{"formula": "InGaZnO₄ in the amorphous state", "case": "Zn atom (bonded to 4 O; 2.53 Å from the defect) at an O vacancy holding two H (charge +2; as one H on metal and a hydroxyl; the missing O was bonded to 2 In and 1 Ga; nearest metals Ga at 1.8 Å, In at 2.1 Å, In at 3.0 Å, Ga at 3.7 Å and Ga at 3.7 Å)", "xc": "r2SCAN meta-GGA", "remark": "such values missed their lab check; a learned potential made the glass", "⁶⁷Zn quadrupole coupling C_Q (eQV_zz/h) [MHz]": -30.6, "quadrupolar asymmetry parameter ηQ": 0.55}
{"formula": "CN adsorbed on Si-terminated CoSi2(111) precovered with 16.1 Si per nm²", "case": "1.12 nm² cell", "xc": "optB88-vdW//rev-vdW-DF2", "remark": "the same calculation in rev-vdW-DF2 missed its lab check on clean surfaces", "energy of formation from CH₄(g), NH₃(g) and H₂(g) [eV]": 2.38, "ΔE_ads relative to the clean surface (positive = weaker adsorption) [eV]": -0.05}
{"formula": "the reaction Cu(hfac)2(g) + 6 Al(CH3)2Cl(g) → CuAl(s) + 2 Al(hfac)(CH3)2(g) + 3 Al(CH3)Cl2(g) + 5 CH3(g)", "case": "hfac: hexafluoroacetylacetonate", "xc": "optB88-vdW//rev-vdW-DF2", "remark": "this method missed its lab check, putting depositions too far uphill", "reaction energy without zero-point or thermal corrections [eV]": 4.09, "Gibbs reaction energy at 200 °C, all gases at 1 bar each [eV]": 2.03, "Gibbs reaction energy at 300 °C, all gases at 1 bar each [eV]": 1.69, "Gibbs reaction energy at 400 °C, all gases at 1 bar each [eV]": 1.34}
{"formula": "gas-phase H-loss channel CHFClI⁻ → CFClI⁻ + H (parent anion made up of loosely bound fragments)", "xc": "ωB97M-V//ωB97X-D3(BJ)", "remark": "not checked against measurements", "reaction energy for dissociation at 0 K [eV]": 3.09}
{"formula": "diamond cubic Si", "sg": "Fd-3m", "case": "Ni on Si's site, charge +1, spin 1/2, about C3v symmetry, nucleus: Si with 4 Si at 2.35 to 2.36 Å, 5.87 Å from the atom with the most spin, mean of 3 alike", "xc": "r2SCAN on HSE06 geometries", "remark": "sensitive to the k-mesh", "atomic spin population (Voronoi partitioning) [electrons]": 0.028}
{"formula": "the aqueous cleavage of the Si-N bond of Si(NH2)3-NHSi(CH3)3 (a cluster model of SiCN) by H3PO4", "case": "3 further explicit waters, etchant at 1 mol/L, associative path", "xc": "LC-ωPBE-D3(BJ)/SMD//B3LYP-D4", "remark": "this method missed its lab check", "ΔGRC relative to isolated reactants (T = 25 °C) [kJ/mol]": -30.0, "ΔG_TS1 relative to the sum of the isolated reactants (Si–O bond making, T = 25 °C) [kJ/mol]": -7.1, "ΔG of the first intermediate (adduct) vs. separated reactants at 25 °C [kJ/mol]": -18.7, "relative Gibbs energy of the adduct INT2 (25 °C, separated reactants as zero) [kJ/mol]": -57.1, "relative free energy ΔG of the adduct INT3 at 25 °C with the separated reactants as reference [kJ/mol]": -72.2, "Gibbs free energy of the fourth transition state (H transfer) relative to the separated reactants at 25 °C [kJ/mol]": -64.3}
{"formula": "cubic Y2O3", "sg": "Ia-3", "case": "interstitial Ag", "xc": "r2SCAN meta-GGA", "Ag–O nearest-neighbour bond length for charge +3 [Å]": 2.23, "Ag–O nearest-neighbour bond length for charge +1 [Å]": 2.37}
{"formula": "corundum (Al₂O₃)", "case": "C dopant on an O site, charge +1, spin 1/2, about C1 symmetry, nucleus: Al with 5 O at 1.85 to 2.00 Å and 1 C at 2.06 Å, 2.06 Å from the atom with the most spin", "xc": "HSE06 hybrid DFT", "remark": "this charge is never the stable one", "aluminum-27 nuclear quadrupole coupling eQV_zz/h [MHz]": -4.12, "electric field gradient asymmetry parameter": 0.73, "atomic spin population (Voronoi partitioning) [electrons]": 0.035, "s-orbital spin population in the atom's PAW sphere [electrons]": 0.006, "spin-up minus spin-down p occupation in the atom's PAW sphere [electrons]": 0.013, "atomic d spin population ρd (PAW sphere) [electrons]": 0.008}